At the PBEsol level, rhombohedral FeBiO3 ((0001) in-plane biaxial strain of +1.5%, no out-of-plane cell relaxation) (remark: doubtful) shows an electron effective mass m* of 5.52 m_e.
At the LDA level, 3C-SiC [F-43m] shows a mh* (harmonic average over directions) of 0.500 m_e. Experimentally, it has a hole mass of 0.45 m_e (3C).